First-principles data

Ag2NiScF7 (space group Imm2) by r²SCAN+U -> unsigned quadrupole coupling constant (QCC) of Sc 11.5 MHz, maximum scandium nuclear quadrupole resonance (NQR) frequency 2.42 MHz
EuSi (space group Cmcm) by r2SCAN -> V/N 24.9 Å³/atom
Ba3Rh2ZrO9 (space group P63/mmc) by r2SCAN -> m(Rh) 0.55 μB
Mg2HfAu3 (space group P4/mmm) by r2SCAN -> electronic density of states N(EF) with SO coupling 0.42 per eV per atom